We ran ωB97M-V/SMD//B3LYP-D4 with 12 explicit outer waters on C6H5N3 binding to [Hg(H2O)6]²⁺ in water (giving [Hg(C6H5N3)(H2O)5]²⁺ + H2O) (ligand, in any protonation state: benzotriazole) (remark: this method missed its lab check; the method's mean absolute error on like measurements is 2.5 log units) and found that its log stability constant (log₁₀ K) at 25 °C is 4.6 and its standard Gibbs free energy of reaction at 25 °C is -26.2 kJ/mol.
When gaseous CoMe(CO)3 (name: tricarbonyl(methyl)cobalt) is calculated with G0W0@ωB97X-D3(BJ)//ωB97X-D3(BJ) (remark: not checked against measurements; a ground state's spin is unsure), the EB of occupied level 7 (numbered from the HOMO, degenerate levels grouped) is 13.7 eV, the EB of occupied level 8 (numbered from the HOMO, degenerate levels grouped) is 15.1 eV, the EB of occupied level 9 (numbered from the HOMO, degenerate levels grouped) is 15.1 eV, the EB of occupied level 10 (numbered from the HOMO, degenerate levels grouped) is 16.2 eV, the EB of occupied level 11 (numbered from the HOMO, degenerate levels grouped) is 16.6 eV and the EB of occupied level 12 (numbered from the HOMO, degenerate levels grouped) is 16.8 eV.
We ran rev-vdW-DF2 on substitutional Ag at the Mo site 1.7 Å below the Si-terminated (10-11) surface of hexagonal MoSi2 (silver relaxes away from the ideal site) (remark: this method missed its lab check on pure metals) and found that its substitution energy of Ag for Mo relative to bulk Ag and bulk Mo is 2.03 eV and its segregation energy E_seg with respect to the same type of site at a depth of 4.6 Å (negative if this site is favoured) is -1.31 eV.
When the C_{O}–Ga_{i} pair in β-Ga2O3 (C2/m) (most stable configuration of each charge state) is calculated with hybrid DFT (HSE06) (remark: its two charges lie on unlike sites or axes; not checked against measurements), the CTL (+3/+1) referenced to the valence band edge, cell volume changed hydrostatically by -1.5% is 1.980 eV, the CTL (+3/+1) referenced to the valence band edge, cell volume changed hydrostatically by +1.5% is 1.979 eV, the Fermi level above EV at which the stable charge state changes between +3 and +1, with -2% biaxial strain in the (001) plane is 1.842 eV, the Fermi level above EV at which the stable charge state changes between +3 and +1, with +2% biaxial strain in the (001) plane is 2.028 eV, the ε(+3/+1) − E_VBM under [100] uniaxial stress at -1% strain is 1.984 eV and the ε(+3/+1) − E_VBM under [100] uniaxial stress at +1% strain is 1.975 eV.
When a Ti atom (bonded to 4 Cl, and to O of the surface) of intact adsorbed TiCl4 on fluorinated m-HfO2(001) with 7.6 bridging F/nm² (at a coverage of 0.95/nm²) is calculated with r2SCAN ΔSCF on r2SCAN+rVV10 geometries (remark: its lab check passed, but had no case like this; one of several forms of this termination; the surface is metastable, as it has a lower form; its calibration, in a metal, may not carry over; less sure, as electrons probably drifted into a level that the hole pulls down; less sure for a transition metal in a compound), the Ti 2p3/2 binding energy (referenced to the vacuum level of the adsorbate-free surface, calibrated to one measured line) is 463.99 eV.
When a loss peak (mostly the O-H stretch of hydrogen-bonded OH bonded to Si; the lower in wavenumber of 2 such) in the infrared difference spectrum (after less before, reacting groups only, field normal to the surface, 20 cm-1 line width) of the step Ta-O-H* + HfCl4 → Ta-O-HfCl3* + HCl (earlier: TaCl5 binds at O-H and loses Cl as HCl, then H2O replaces the grafted group's Cl with OH, releasing HCl (four times)) on hydroxylated α-cristobalite SiO2(101) (single silanols, 4.9 OH/nm²) (computational cell 1.6 nm² in area) is calculated with r2SCAN+rVV10 (remark: such values missed their lab check in r2SCAN+rVV10; the product may have lower forms), the harmonic frequency is 3094 cm⁻¹.
We ran RPBE ΔSCF on r2SCAN+rVV10 geometries on an I atom (in I3Ti; bonded to Ti, and to 3 Rh of the surface; one of 2 alike) of reacted TiI4 (split into I3Ti (on Rh) and I (on Rh)) on clean Rh(111) (at a coverage of 1.01/nm²) (remark: not checked against measurements; other products may be lower) and found that its core-level I 3d5/2 binding-energy shift (relative to I bonded to Ti in gaseous titanium tetraiodide, after adding the adsorbate-free surface's work function) is -1.24 eV.
We ran r2SCAN+rVV10 on an unsupported 6-cation-layer slab model of the (11-20) surface of α-Al2O3 (corundum, R-3c) (indices referred to a 4.8 × 4.8 × 13.0 Å cell, 1 × (2 N substituting for 3 O) per 36 Å² surface cell on each side) (remark: not checked against measurements) and found that its mean cation–N bond length for 3-coordinate N at the surface is 1.88 Å, its average net atomic charge (Bader) of surface nitrogen with 3 cation neighbors is -2.34 e, its mean cation–N bond length for 4-coordinate N at the surface is 1.95 Å, its average net atomic charge (Bader) of surface nitrogen with 4 cation neighbors is -2.36 e, its mean cation–O bond length for 3-coordinate O at the surface is 1.87 Å and its average net atomic charge (Bader) of surface oxygen with 3 cation neighbors is -1.67 e.
We ran DFT (r2SCAN) on ZrO2, polar orthorhombic Pca21 structure, O sublattice 3.12% vacant with no charge compensation (in-plane lattice fixed to that of the (111)-oriented polar phase under -2% biaxial strain, own lowest-energy orientation, Zr32O62 supercell) (remark: not checked against measurements) and found that its film energy relative to the polar orthorhombic phase (Pca2_1) film is 0.0 meV per formula unit.
We ran hybrid DFT (HSE06) on interstitial sulfur (S_{i}) diffusion in CaF2 (Fm-3m) (path: the lowest for long-range travel, charge +2) (remark: not checked against measurements) and found that its diffusion energy barrier is 1.11 eV.
We ran harmonic transition-state theory on r2SCAN+rVV10//rev-vdW-DF2 on the reaction ZrCl2* + H* → ZrCl* + HCl* on Al-terminated D023-ZrAl3(110) (remark: the same calculation in rev-vdW-DF2 missed its lab check on barriers; a lower minimum lies just before the saddle) and found that its log10 of the forward rate coefficient in s⁻¹ per surface site at 200 °C, for unit coverages of the reactants is -9.0, its log10 of the forward rate coefficient in s⁻¹ per surface site at 300 °C, for unit coverages of the reactants is -5.0 and its log10 of the forward rate coefficient in s⁻¹ per surface site at 400 °C, for unit coverages of the reactants is -2.2.
When a primary knock-on molybdenum atom in MoS2 (2H, PKA with 6 S neighbours, 150 atoms, T = 0 K, r2SCAN+rVV10 lattice, direction [-1 0.5 0.5 0.29], 24° from the closest bond vector, passing 1.0 Å from the S atom 2.2 Å ahead, one run with E_PKA = 20.6 eV) is calculated with PBEsol on r2SCAN geometries (remark: not checked against measurements; run without spin, though a magnetic state lies lower), the stored energy E_stored of the displacement damage after structural relaxation is 8.40 eV.
When a Zr atom (bonded to 3 N and C, and to 3 N of the surface) of intact adsorbed ZrCp(NMe2)3 on pristine (0001) facet of β-phase Si3N4 (at a coverage of 0.67/nm²) is calculated with PBEsol ΔSCF on r2SCAN+rVV10 geometries (remark: not checked against measurements; the surface is metastable, as it has a lower form; partly dissociated, with a bond stretched by over 18%; less sure, as electrons probably drifted into a level that the hole pulls down; less sure for a transition metal in a compound), the Zr 3d5/2 core-level shift (CLS) vs. gas-phase CpZr(NMe2)3 Zr bonded to 3 N and 5 C is 1.63 eV.
When a C atom (in CH3; bonded to 3 H, and to Ge of the surface) of the adsorbed product of the step AlMe2(OiPr) → AlMe(OiPr)* + Me* on Ge(100)-p(2×2) (clean, buckled dimers) (at a coverage of 0.78/nm²) is calculated with r2SCAN on r2SCAN+rVV10 geometries (remark: the product may have lower forms), the Bader charge on C in the ground state is -0.45 e, the net Bader charge of the core-ionized carbon atom, core-hole charge included is -1.21 e and the screening electrons gained by the adsorbate with the core hole (Bader count, which overstates charge transfer) is 0.42.
We ran harmonic transition-state theory on RPBE//rev-vdW-DF2 on the step Ru(acac)2(CO)2* → Ru(acac)2(CO)* + CO* on the (0001) face of ruthenium precovered by 15.7 Zn atoms per nm² (1.59 nm² cell, acac: acetylacetonate) (remark: may be too fast, as any rise to the separated fragments isn't counted; the reactant is unbound in this method, so this means little) and found that its log10(kf/s⁻¹) at 200 °C is -22.3, its log10(kf/s⁻¹) at 300 °C is -16.3 and its log10(kf/s⁻¹) at 400 °C is -12.0.
When an O atom (bonded to 1 In and 2 Zn; to 1 In and 3 Zn without the defect; 2.67 Å from the defect) at interstitial H (charge +1; as a hydroxyl; nearest metals Zn at 2.4 Å, Zn at 2.4 Å, Zn at 2.5 Å, Zn at 2.5 Å and In at 3.0 Å) in amorphous indium-zinc oxide (1:3 In:Zn) is calculated with DFT (r2SCAN) (remark: not checked against measurements; a learned potential made the glass; includes a lasting rearrangement of the glass; without the cell's charged background, about 0.2 eV higher per unit of positive charge; with the core hole its sign may differ), the initial-state O 1s core-level binding energy shift relative to the O average in the defect-free film is -0.66 eV and the ΔEB(O 1s, initial state) with respect to the same site in the defect-free cell is -0.62 eV.
When the reaction Br* + H* → HBr(g) (recombinative desorption) at an adatom and the nearest rest atom (Ge-Br and Sn-H) on otherwise bare Ge(111) (2×2) adatom surface (slab model with a 1.66 nm² lateral cell) is calculated with rev-vdW-DF2//r2SCAN+rVV10 (remark: not checked against measurements), the reaction energy with products at infinite separation is 0.90 eV, the pre-desorption reaction energy (to adsorbed products) is 0.66 eV and the energy of desorption of the gaseous product is 0.24 eV.
When the aqueous conversion of [GeCl2(H2O)] (trigonal pyramidal, singlet) to [GeCl2(H2O)2] (seesaw, singlet) (balancing H2O in the liquid state) is calculated with r2SCAN-D4/SMD//B3LYP-D4 with no outer waters (remark: not checked against measurements), the change in standard Gibbs free energy at 25 °C is 13.1 kJ/mol.
We ran optB88-vdW//rev-vdW-DF2 on the reaction Ir(C2H4)(Cp)* → Ir(Cp)* + C2H4* on Ir(100) (remark: this method puts whole depositions too far uphill; an adsorbate's ring lies on the surface, and has nearly left its metal) and found that its ΔE of reaction with adsorbates at infinite separation is -0.36 eV.
We ran DFT (r2SCAN) on an O atom (bonded to 3 Ga at 1.84 to 1.90 Å) in a-InGaZnO (In:Ga:Zn = 2:3:1) (defect-free, melt-quenched sample 7) (remark: such values missed their lab check; a learned potential made the glass) and found that its NQCC C_Q for ¹⁷O is 6.01 MHz and its η (EFG) is 0.13.
We ran r2SCAN+rVV10 on a gain peak (mostly the rock of CH3 bonded to N; the highest in wavenumber of 3 such) in the infrared difference spectrum (after less before, reacting groups only, field normal to the surface, 20 cm-1 line width) of the step Si-H* + Hf(NMe2)4 → Si-Hf(NMe2)3* + HNMe2 on 4H-SiC(0001), with one H on each top Si atom (1.0 nm² cell) (remark: the product may have lower forms) and found that its harmonic frequency is 1277 cm⁻¹.
We ran r2SCAN+rVV10 on Si adatom on a freestanding 1T-phase HfS2 monolayer (remark: depends on the cell's size; not checked against measurements) and found that its binding energy of the free neutral atom to the sheet (positive if bound) is 2.35 eV.
We ran r2SCAN+rVV10 on rescaled rev-vdW-DF2 geometries on substitutional Zr at the Si site 3.0 Å below the Co/Si-terminated CoSi(100) surface (remark: the same calculation in rev-vdW-DF2 missed its lab check on pure metals; the slab may have a lower magnetic state) and found that its segregation energy E_seg with respect to the same type of site at a depth of 4.4 Å (negative if this site is favoured) is -0.21 eV.
We ran r2SCAN+rVV10 on the ligand transfer F* + Si(CH3)3(NMe2) → NMe2* + SiF(CH3)3, which hands NMe2 to a top Sc atom (originally bonded to 5 F) on ScF3(100) at its fivefold site (1.62 nm² cell) (remark: the product has a lower form) and found that its equilibrium length of the newly formed N-Sc bond in the optimized product structure is 1.97 Å.